Calculated properties

1. Y₂Mg₁₇ [R-3m]: r2SCAN bulk modulus B_0 41 GPa